Computed values

r²SCAN run on Y2InGa9 in P4/mmm finished: Drude plasma frequency = 5.86 eV, RMS Fermi velocity = 7.93 ×10⁵ m/s, figure of merit ρ0λ = 12.0 ×10⁻¹⁶ Ω m², lowest plasma frequency ωp = 5.13 eV, maximum Drude plasma frequency = 6.20 eV, resistivity–mean free path product along the best axis = 11.0 ×10⁻¹⁶ Ω m²
r²SCAN run on Cu5Ge in C2/m finished: Drude plasma frequency = 7.54 eV, RMS Fermi velocity = 9.55 ×10⁵ m/s, figure of merit ρ0λ = 8.51 ×10⁻¹⁶ Ω m², lowest plasma frequency ωp = 6.92 eV, maximum Drude plasma frequency = 7.96 eV, resistivity–mean free path product along the best axis = 7.97 ×10⁻¹⁶ Ω m²